DFT results

Formula  Case  Theory  Remark  ΔE‡ from the separately adsorbed reactants [eV]
the reaction acac* + HCOOH* → Hacac* + HCOO* on Mo(110)  Hacac: acetylacetone (enol), acac: acetylacetonate  optB88-vdW//rev-vdW-DF2  the same calculation in rev-vdW-DF2 missed its lab check  0.51
c-[C(C(CH2)(CH3))CHCHC(CH2)CHCH]* + O* → c-[C(C(CH)(CH3))CHCHC(CH2)CHCH]* + OH* on Ru(0001)  -  r2SCAN+rVV10//rev-vdW-DF2  the same calculation in rev-vdW-DF2 missed its lab check  1.71
Rh(111) surface reaction between an adsorbed hfac ligand and HCOOH* that produces H(hfac)* and HCOO*  Hhfac: hexafluoroacetylacetone (enol), hfac: hexafluoroacetylacetonate  RPBE//rev-vdW-DF2  a lower minimum lies just before the saddle  0.15
reaction Ir(cod)* + O* → Ir* + cyclo[CH(O)CH2CH2CHCHCH2CH2CH]* on Ir(211)  cod: 1,5-cyclooctadiene  r2SCAN+rVV10//rev-vdW-DF2  the same calculation in rev-vdW-DF2 missed its lab check; a much lower path may exist; only an estimate, as no saddle converged; further bonds break past the saddle  3.89
reaction MoOCl4* + Si* → MoOCl3* + SiCl* on Si-terminated hexagonal MoSi2(10-11)  -  r2SCAN+rVV10//rev-vdW-DF2  the same calculation in rev-vdW-DF2 missed its lab check  1.05
surface reaction HCl* + O* → OH* + Cl* on the Cu(111) surface  -  optB88-vdW//rev-vdW-DF2  the same calculation in rev-vdW-DF2 missed its lab check; the top lies below the separated reactants or products  -0.02
step in which adsorbed AlH(CH3)2I and adsorbed ScI2 react to give adsorbed AlH(CH3)I and adsorbed Sc(CH3)I2 on Al/Sc-terminated Al3Sc(111)  -  optB88-vdW//rev-vdW-DF2  the same calculation in rev-vdW-DF2 missed its lab check; close to its periodic image, so may depend on the cell's size; only an estimate, as no saddle converged  0.25
surface step H2O* + I* → HI* + OH* on the Al/Ni-terminated (110) face of NiAl  -  rev-vdW-DF2  this method missed its lab check  1.19
step in which adsorbed Al(CH3)3Cl and adsorbed Rh(PF3)2 react to give adsorbed Rh(CH3)(PF3)2 and adsorbed Al(CH3)2Cl on Al/Rh-terminated RhAl(110)  -  optB88-vdW//rev-vdW-DF2  the same calculation in rev-vdW-DF2 missed its lab check; a pose with a barely broken bond is lower; only an estimate, as no saddle converged; further bonds break past the saddle  1.33
Ti(N(CH3)2)2Cl2* + AlCl3* → Ti(N(CH3)2)2Cl* + AlCl4* on the Al-terminated Al3Ti(110) surface  -  r2SCAN+rVV10//rev-vdW-DF2  the same calculation in rev-vdW-DF2 missed its lab check; further bonds break past the saddle  0.74
surface step NH3* + Cl* ⟶ NH2* + HCl* on RuSi(110) with the CsCl structure and mixed Ru/Si termination  -  RPBE//rev-vdW-DF2  -  1.36
the reaction acac* + N2H4* → Hacac* + NH2NH* on Ni(111)  Hacac: acetylacetone (enol), acac: acetylacetonate  rev-vdW-DF2  this method missed its lab check  0.46
the reaction H2* + Cl* → HCl* + H* on Si-terminated C49-TiSi2(021) (axes a < c < b)  -  RPBE//rev-vdW-DF2  -  1.49
the reaction MoO2Cl2* + SiH3* → MoO2Cl* + SiH3Cl* on Si-terminated Mo5Si3(110)  -  optB88-vdW//rev-vdW-DF2  the same calculation in rev-vdW-DF2 missed its lab check  1.24
reaction TaCl* + H* → Ta* + HCl* on N-terminated ε-TaN(10-11)  -  rev-vdW-DF2  this method missed its lab check; freeing the products takes more than this barrier; only an estimate, as no saddle converged; a reactant or product has no intact minimum  3.62
surface step Al(C2H5)2* + TaCl5* → Al(C2H5)2Cl* + TaCl4* on the aluminum-terminated (110) face of Al3Ta  -  r2SCAN+rVV10//rev-vdW-DF2  the same calculation in rev-vdW-DF2 missed its lab check  0.07
the reaction TiF4* + AlCl2* → AlCl2F* + TiF3* on Al-terminated γ-TiAl(110)  -  RPBE//rev-vdW-DF2  -  0.59
surface step NH3* + F* → NH2* + HF* on the N/Ti-terminated (100) face of TiN  -  r2SCAN+rVV10//rev-vdW-DF2  the same calculation in rev-vdW-DF2 missed its lab check; freeing the products takes more than this barrier; a lower minimum lies just before the saddle; a reactant or product has no intact minimum  1.87
the reaction IrF5* + AlH3F* → IrHF5* + AlH2F* on Al/Ir-terminated IrAl(110)  -  rev-vdW-DF2  this method missed its lab check; only an estimate, as no saddle converged  1.09
the reaction Ir(Me-amd)(CO)2* + H* → Ir(CO)2* + HMe-amd* on Si-terminated IrSi(011) (axes b < a < c)  HMe-amd: N,N'-dimethylacetamidine, Me-amd: N,N'-dimethylacetamidinate  optB88-vdW//rev-vdW-DF2  the same calculation in rev-vdW-DF2 missed its lab check  0.50
surface step Al(CH3)2* + RuCl4* → Al(CH3)2Cl* + RuCl3* on the aluminum-terminated (100) face of RuAl  -  r2SCAN+rVV10//rev-vdW-DF2  the same calculation in rev-vdW-DF2 missed its lab check  0.26
reaction Pt(CH3)2(cod)* + H* → Pt(CH3)(cod)* + CH4* on Si-terminated PtSi(011) (axes b < a < c)  cod: 1,5-cyclooctadiene  r2SCAN+rVV10//rev-vdW-DF2  the same calculation in rev-vdW-DF2 missed its lab check  0.99
reaction of adsorbed HI with adsorbed O to give adsorbed OH and adsorbed I on the Si-terminated (111) surface of NiSi2  -  rev-vdW-DF2  this method missed its lab check; the path may rise further; only an estimate, as no saddle converged  0.08
reaction Rh(acac)3* + H* → Rh(acac)2* + Hacac* on Si-terminated MnP-type RhSi(011) (axes b < a < c)  Hacac: acetylacetone (enol), acac: acetylacetonate  rev-vdW-DF2  this method missed its lab check; the path may rise further; only an estimate, as no saddle converged  1.02